Calculated properties

1. FeIn2S4 in Fd-3m, spins ferromagnetic: DFT (LDA) (remark: doubtful: it includes the strain energy of another functional's geometry) ΔE_f -0.60 eV per atom
2. SrC2N2O2 in C2/c, No. 15: SevenNet-l3i5 (machine-learned potential) ΔE_f -1.18 eV per atom
3. Sr2HfFeO6 in Fm-3m: AM05 (remark: doubtful: it includes the strain energy of another functional's geometry) ΔE_f -2.63 eV per atom
4. ordered Ca0.5Sr0.5SnO3 in P4/mmm, No. 123: DFT (PBE) ΔE_f -2.12 eV per atom
5. PbCdI4 in P4/mmm, No. 123: DFT (LDA) ΔE_f -0.68 eV per atom
6. ZrSe2 in P6_3/mmc, No. 194: DFT (LDA) (remark: doubtful: it includes the strain energy of another functional's geometry) ΔE_f -1.19 eV per atom
7. BiSbSeTe2 in R3m: DFT (LDA) ΔE_f -0.23 eV per atom
8. VNbTe4 in P-6m2, No. 187: DFT (LDA) (remark: doubtful: it includes the strain energy of another functional's geometry) ΔE_f -0.37 eV per atom
9. In2AsAlN4 in Pm, No. 6: DFT (LDA) (remark: doubtful: it includes the strain energy of another functional's geometry) ΔE_f -0.44 eV per atom
10. Fe3AlH in Pm-3m, No. 221: PET-OMat-S (machine-learned potential) ΔE_f -0.18 eV per atom
11. Sc3AlIn2N6 in P31m, No. 157: DFT (LDA) (remark: doubtful: it includes the strain energy of another functional's geometry) ΔE_f -1.38 eV per atom
12. Mg2BeZn3Te6 in P3m1, No. 156: DFT (PBEsol) ΔE_f -0.49 eV per atom